crystal & space group & functional & remark & a-axis phonon-limited resistivity at 295 K [μΩ-cm] & c-axis phonon-limited resistivity at 295 K [μΩ-cm] & direction-averaged phonon-limited resistivity at 295 K [μΩ-cm] \\
\hline
LaCu2Si2 & I4/mmm & r2SCAN + Boltzmann transport & this method missed its lab check & 13.1 & 12.3 & 12.8 \\